N-doped amorphous Ga-Zn-O (one N_O, Ga:Zn = 1:2), on a host O site, original nearest neighbours Ga (1.86 Å), Ga (1.87 Å) and Zn (2.00 Å) | DD-PBE0 (remark: a learned potential made the glass; not checked against measurements, and a related check on crystals missed; a single hole may be bound too weakly; one site in one model) | (0/+1) defect level below the bottom of the conduction band 1.67 eV | (-1/0) defect level below the bottom of the conduction band 1.75 eV | (0/+1) defect level above the top of the valence band 2.35 eV | (-1/0) defect level above the top of the valence band 2.27 eV
substitutional nitrogen impurity (N_O) in amorphous InGaZnO4 prepared by melt quenching at 270 K/ps, O site with initial bond lengths O–Zn = 2.00 and 2.00 Å, O–In = 2.09 Å, O–Ga = 2.26 Å | HSE06 (remark: a learned potential made the glass; not checked against measurements, and a related check on crystals missed; a single hole may be bound too weakly; one site in one model) | (-1/0) defect level below the bottom of the conduction band 0.46 eV | (-1/0) defect level above the top of the valence band 1.82 eV
N_O in amorphous In-Ga-Zn-O (In:Ga:Zn = 2:1:1), avg. over sites | HSE06 (remark: a learned potential made the glass; not checked against measurements, and a related check on crystals missed; the RPA puts such levels lower in energy) | (-1/+1) defect level below the bottom of the conduction band 0.75 eV
oxygen vacancy in amorphous In–Zn–O (In:Zn = 5:1), mean for 7 oxygen sites, each surrounded by 3 In | HSE06 (remark: a learned potential made the glass; not checked against measurements; the RPA puts such levels lower in energy; leaves out sites that trap nothing; some of its traps are shallow in r2SCAN, and may ionise in a larger cell) | E_CBM − ε(+2/0), with any energy-lowering hop made in each charge state -0.72 eV | +2/0 transition level below the conduction band, with both charges kept at one site -0.09 eV
interstitial O in amorphous In-Ga-Zn oxide (In:Ga:Zn = 1:2:1), at a site where it rests at charge 0 as a peroxide ion, with O bonded to Zn at 2.08 Å, Ga at 2.17 Å, In at 2.22 Å, and O bonded to Ga at 2.12 Å, In at 2.18 Å | HSE06 (relaxed in HSE06) (remark: a learned potential made the glass; not checked against measurements, and a related check on crystals missed; one site in one model; a lower form of another sort isn't counted) | (-1/0) defect level below the bottom of the conduction band 0.72 eV | (-2/-1) defect level below the bottom of the conduction band 1.88 eV | (-1/0) defect level above the top of the valence band 1.89 eV | (-2/-1) defect level above the top of the valence band 0.73 eV
oxygen interstitial defect in amorphous In-Ga-Zn oxide of metal composition In:Ga:Zn = 2:3:1, at a site where it rests at charge 0 as a peroxide ion, with O bonded to In at 2.12 Å, In at 2.19 Å, and O bonded to Ga at 2.00 Å, Ga at 2.03 Å | HISS (remark: a learned potential made the glass; not checked against measurements, and a related check on crystals missed; a single hole may be bound too weakly; one site in one model) | (-1/0) defect level below the bottom of the conduction band 1.44 eV | (-2/-1) defect level below the bottom of the conduction band 2.00 eV | (-1/0) defect level above the top of the valence band 2.21 eV | (-2/-1) defect level above the top of the valence band 1.66 eV
N-doped amorphous Ga-Zn-O (one N_O, Ga:Zn = 1:5), oxygen site, original nearest neighbors: Ga 1.84 Å, Zn 1.96 Å, Zn 2.06 Å, Zn 2.15 Å | DD-PBE0 (remark: a learned potential made the glass; not checked against measurements, and a related check on crystals missed; a single hole may be bound too weakly; one site in one model) | (0/+1) defect level below the bottom of the conduction band 1.98 eV | (-1/0) defect level below the bottom of the conduction band 1.89 eV | (0/+1) defect level above the top of the valence band 1.62 eV | (-1/0) defect level above the top of the valence band 1.71 eV
oxygen interstitial defect in amorphous In-Ga-Zn oxide of metal composition In:Ga:Zn = 3:2:1, at a site where it rests at charge 0 as a peroxide ion, with O bonded to In at 2.14 Å, In at 2.14 Å, and O bonded to Zn at 1.96 Å, In at 2.24 Å, Zn at 2.30 Å | HISS (remark: a learned potential made the glass; not checked against measurements, and a related check on crystals missed; one site in one model) | (-2/0) defect level below the bottom of the conduction band 1.50 eV | (-2/0) defect level above the top of the valence band 1.88 eV
O interstitial in amorphous Ga-Zn-O (Ga:Zn = 1:1), peroxo site, q = 0 geometry: d(O–Ga) = 1.88 Å, d(O–Zn) = 1.99 Å, d(O′–Zn) = 1.98 and 1.98 Å | HSE06 (relaxed in HSE06) (remark: a learned potential made the glass; not checked against measurements, and a related check on crystals missed; the RPA puts such levels lower in energy; one site in one model) | (-2/0) defect level below the bottom of the conduction band 1.00 eV
an O vacancy in amorphous In-Ga-Zn oxide (In:Ga:Zn = 3:1:2), 168-atom sample no. 3 | HSE06 (remark: a learned potential made the glass; not checked against measurements; the RPA puts such levels lower in energy) | trap depth below EC of the (+2/0) level, with the energetically preferred site taken for each charge -0.35 eV
O2 as a molecular interstitial in an amorphous oxide with cation composition In:Ga = 3:1, site bordering a void, geometry at charge 0: spin-triplet O2, one O without metal bonds, the other with d(O–In) = 2.49 Å | r2SCAN (remark: a learned potential made the glass; not checked against measurements, and a related check on crystals missed; one site in one model) | (-2/0) defect level below the bottom of the conduction band -0.07 eV
N on O's site in amorphous In-Ga-Zn oxide (In:Ga:Zn = 4:1:1), mean over 3 sites with 4 In around the replaced O | HSE06 (remark: a learned potential made the glass; not checked against measurements, and a related check on crystals missed; the RPA puts such levels lower in energy) | (-1/+1) defect level below the bottom of the conduction band 0.52 eV
oxygen interstitial defect in amorphous In-Ga-Zn oxide of metal composition In:Ga:Zn = 2:1:3, at a site where it rests at charge 0 as a peroxide ion, with O bonded to Zn at 1.95 Å, Zn at 2.13 Å, In at 2.24 Å, and O bonded to Zn at 2.02 Å, Ga at 2.16 Å, Zn at 2.47 Å | HISS (remark: a learned potential made the glass; not checked against measurements, and a related check on crystals missed; a single hole may be bound too weakly; one site in one model; includes a lasting rearrangement of the glass; a lower form of another sort isn't counted) | (-2/-1) defect level below the bottom of the conduction band 1.69 eV | (-2/-1) defect level above the top of the valence band 1.43 eV
N_O in amorphous In-Ga-Zn-O (In:Ga:Zn = 2:2:1), on a host O site, original nearest neighbours Ga (1.86 Å), Ga (1.92 Å) and In (2.17 Å) | r2SCAN (remark: a learned potential made the glass; not checked against measurements, and a related check on crystals missed; a single hole may be bound too weakly; one site in one model) | (0/+1) defect level below the bottom of the conduction band 1.11 eV | (-1/0) defect level below the bottom of the conduction band 0.72 eV | (0/+1) defect level above the top of the valence band 0.28 eV | (-1/0) defect level above the top of the valence band 0.67 eV
an interstitial O2 molecule in amorphous In-Ga-Zn oxide (In:Ga:Zn = 1:4:1), at a site beside a void where it rests at charge 0 as a triplet O2 molecule, with O bonded to no metal, and O bonded to no metal | HISS (remark: a learned potential made the glass; not checked against measurements, and a related check on crystals missed; one site in one model) | (-2/0) defect level below the bottom of the conduction band 1.15 eV | (-1/0) defect level below the bottom of the conduction band 1.14 eV | (-2/-1) defect level below the bottom of the conduction band 1.16 eV
N-doped amorphous In-Zn-O (one N_O, In:Zn = 2:1), O site originally coordinated by three In atoms at 2.04, 2.05 and 2.11 Å | HSE06 (relaxed in HSE06) (remark: a learned potential made the glass; not checked against measurements, and a related check on crystals missed; one site in one model) | (-1/0) defect level below the bottom of the conduction band 0.50 eV | (-1/0) defect level above the top of the valence band 1.49 eV
oxygen interstitial defect in amorphous In-Ga-Zn oxide of metal composition In:Ga:Zn = 1:3:6, site where the 0 charge state forms a peroxide anion, each O coordinated to two Zn, at 1.96 and 1.98 Å for one O and 2.01 and 2.07 Å for the other | r2SCAN (remark: a learned potential made the glass; not checked against measurements, and a related check on crystals missed; the RPA puts such levels lower in energy; one site in one model; includes a lasting rearrangement of the glass) | (-2/0) defect level below the bottom of the conduction band 0.92 eV
two H trapped at one O vacancy in amorphous In–Ga–Zn–O with an In:Ga:Zn cation ratio of 1:3:2, avg. over sites | HSE06 (remark: a learned potential made the glass; not checked against measurements; the RPA puts such levels lower in energy) | (0/+2) defect level below the bottom of the conduction band -0.36 eV | E_CBM − ε(+2/0), with any energy-lowering hop made in each charge state -0.19 eV
substitutional F at the O site in amorphous Ga2O3, O site originally coordinated by three Ga atoms at 1.81, 1.87 and 1.92 Å | HSE06 (relaxed in HSE06) (remark: a learned potential made the glass; not checked against measurements; one site in one model; includes a lasting rearrangement of the glass) | (-1/+1) defect level below the bottom of the conduction band 0.12 eV
substitutional F at the O site in amorphous In2O3, on the site of a host O formerly bound to In (2.12 Å), In (2.13 Å), In (2.26 Å) and In (2.36 Å) | HSE06 (remark: a learned potential made the glass; not checked against measurements; one site in one model) | (-1/+1) defect level below the bottom of the conduction band -1.85 eV
C on B's site in free-standing monolayer h-BN | r2SCAN+rVV10+SOC (remark: the conduction band edge is a weakly bound state; such values missed their lab check) | (0/+1) defect level below the bottom of the conduction band 2.73 eV
interstitial O in amorphous Ga-Zn oxide (Ga:Zn = 2:1), at a site where it rests at charge 0 as a peroxide ion, with O bonded to Ga at 1.90 Å, Zn at 2.15 Å, Zn at 2.31 Å, and O bonded to Zn at 2.01 Å, Zn at 2.04 Å | HSE06 (relaxed in HSE06) (remark: a learned potential made the glass; not checked against measurements, and a related check on crystals missed; one site in one model) | (-1/0) defect level below the bottom of the conduction band 1.50 eV | (-2/-1) defect level below the bottom of the conduction band 1.68 eV | (-2/0) defect level above the top of the valence band 1.53 eV | (-1/0) defect level above the top of the valence band 1.62 eV | (-2/-1) defect level above the top of the valence band 1.44 eV
N on O's site in amorphous In-Ga-Zn oxide (In:Ga:Zn = 10:1:1), at an O site originally bonded to Ga at 1.84 Å, Ga at 1.86 Å, Zn at 1.94 Å | HISS (remark: a learned potential made the glass; not checked against measurements, and a related check on crystals missed; a single hole may be bound too weakly; one site in one model; includes a lasting rearrangement of the glass) | (0/+1) defect level below the bottom of the conduction band 0.51 eV | (-1/0) defect level below the bottom of the conduction band 0.28 eV | (0/+1) defect level above the top of the valence band 2.49 eV | (-1/0) defect level above the top of the valence band 2.71 eV
N-doped amorphous In-Zn-O (one N_O, In:Zn = 1:2), O site, originally CN = 4 with r(Zn–O) = 2.02, 2.04 Å and r(In–O) = 2.09, 2.16 Å | HSE06 (remark: a learned potential made the glass; not checked against measurements, and a related check on crystals missed; the RPA puts such levels lower in energy; one site in one model) | (-1/+1) defect level below the bottom of the conduction band 0.43 eV